DFT results

When an atomically thin sheet of CuAsO2 is calculated with r²SCAN, the EA is 2.34 eV. When the (010) surface of ScWN3 [P21/m] (5.2 Å film) is calculated with optB88-vdW, the EA is 3.18 eV. When a hexagonal NaBC(11-20) slab [P63/mmc] (film 8.4 angstroms in thickness) is calculated with r²SCAN, the EA is 1.67 eV. We ran PBEsol on an orthorhombic InGeI3(110) slab [Cmcm] (film 16.5 angstroms in thickness) and found that its EA is 3.88 eV. We ran rVV10 on an atomically thin sheet of monoclinic Bi2OS2 [C2/m] (number of layers: 1) and found that its EA is 3.64 eV. When the (001) surface of Ga2Al3N5 [I4/mmm] (10.3 Å film) is calculated with LDA, the EA is 2.51 eV. We ran PBEsol on a trigonal SnGaBaH(11-20) slab [P3m1] (film 9.0 angstroms in thickness) and found that its EA is 3.44 eV. When a (100)-oriented surface of orthorhombic sodium monouranate (Na2UO4) [Pbam] (film 11.4 angstroms in thickness) is calculated with HISS+SOC, the EA is 3.07 eV. When the (010) surface of KAuCdS2 [P2/c] (16.0 Å film) is calculated with HISS, the EA is 2.37 eV. We ran HSE06 on a rhombohedral BiSrO3(11-20) slab [R-3] (film 6.1 angstroms in thickness) and found that its EA is 3.79 eV. When an atomically thin sheet of Ge2Si10H3 (H → F in the outermost H layer) is calculated with r²SCAN, the EA is 6.14 eV. We ran r²SCAN on a monoclinic WYN3(001) slab [C2/c] (film 5.8 angstroms in thickness) and found that its EA is 3.42 eV. We ran LDA on a (11-20)-oriented surface of rhombohedral dilead trioxide (Pb2O3) [R-3] (film 11.5 angstroms in thickness) and found that its EA is 5.17 eV. We ran r²SCAN on a stannite CdAg2GeSe4(100) slab (film 5.9 angstroms in thickness) and found that its EA is 4.35 eV. When an orthorhombic Ga5P2Sb3(100) slab [Imm2] (film 8.3 angstroms in thickness) is calculated with r²SCAN, the EA is 3.96 eV. When an orthorhombic HfSiC2(010) slab [Pmc21] (film 12.4 angstroms in thickness) is calculated with revTPSS, the EA is 3.31 eV.